Simulation summary

We ran r²SCAN+SOC on Zr8Bi (space group I4/mmm) (remark: doubtful: it includes the strain energy of another functional's geometry) and found that its formation energy is -0.10 eV per atom. We ran DFT (PBEsol) on Co₃FeIn₄Ti₈ (space group P1, no. 1) and found that its formation energy is -0.31 eV per atom. We ran r²SCAN+rVV10 on Ga₂Mn₂Si (space group P3̄m1, no. 164) and found that its formation energy is -0.18 eV per atom. When Al₅As₆Ga₂InP₂ (space group Cm, no. 8) is calculated with DFT (r2SCAN), the formation energy is -0.56 eV per atom. We ran DFT (PBEsol) on HfMoS₂SeTe (space group Imm2, no. 44) and found that its formation energy is -0.88 eV per atom. When Y2ScGa3O9 (space group P63) is calculated with MACE-MPA-0 (machine-learned potential), the formation energy is -2.88 eV per atom. When MnRu₄V₅ (space group P4/mmm, no. 123) is calculated with hybrid DFT (HSE06) (remark: doubtful: it includes the strain energy of another functional's geometry), the formation energy is -0.20 eV per atom. When As₂BiSbSr₄Zn₂ (space group Cm, no. 8) is calculated with WC, the formation energy is -0.92 eV per atom. When a two-dimensional structure of Se₆Sn₂Zr (space group P3̄1m, no. 162) (1-layer) is calculated with rVV10, the formation energy is -0.47 eV per atom. We ran PET-MAD-S 1.6 (machine-learned potential) on Al₂Pt₃Sc (space group P6₃/mmc, no. 194) and found that its formation energy is -1.25 eV per atom. We ran r²SCAN+SOC on Al₆NbTi₅ (space group Immm, no. 71) (remark: doubtful: it includes the strain energy of another functional's geometry) and found that its formation energy is -0.45 eV per atom. We ran AM05 on Al₂As₃Ga₄P₃ (space group P4̄m2, no. 115) (remark: doubtful: it includes the strain energy of another functional's geometry) and found that its formation energy is -0.39 eV per atom. We ran SG4 on AlGa₃La₃ (space group Imm2, no. 44) and found that its formation energy is -0.60 eV per atom. When CsK3Te2Cl8I4 (space group P-4m2) is calculated with WC, the formation energy is -1.17 eV per atom. When AgIrAu10 (space group P-1) is calculated with DFT-LDA (remark: doubtful: it includes the strain energy of another functional's geometry), the formation energy is 0.10 eV per atom. We ran PET-OMat-S (machine-learned potential) on CoIrNi₅Ru₅ (space group Imm2, no. 44) and found that its formation energy is 0.13 eV per atom. We ran SevenNet-l3i5 (machine-learned potential) on Co₃Fe₃Ni₂Pt₂ (space group P4mm, no. 99) and found that its formation energy is -0.08 eV per atom. We ran DFT-LDA on Ge₃SSe₅ (space group P31m, no. 157) and found that its formation energy is -0.18 eV per atom. When LaOH (space group F-43m) is calculated with SevenNet-l3i5 (machine-learned potential), the formation energy is -2.23 eV per atom. We ran SevenNet-l3i5 (machine-learned potential) on Au₃O₄ (space group P2₁/c, no. 14) and found that its formation energy is -0.03 eV per atom. We ran PET-OMAD-S (machine-learned potential) on YTi2S4I (space group P4/mmm) and found that its formation energy is -1.36 eV per atom. We ran HSE06+D3(BJ) on NbS₄Se₄Sn₂Ta (space group P1̄, no. 2) and found that its formation energy is -0.73 eV per atom. When MgN₂V (space group R3̄m, no. 166) is calculated with SCAN+rVV10 (remark: doubtful: it includes the strain energy of another functional's geometry), the formation energy is -1.28 eV per atom. We ran DFT (PBEsol) on RhCoNiAl3 (space group P3m1) and found that its formation energy is -0.74 eV per atom.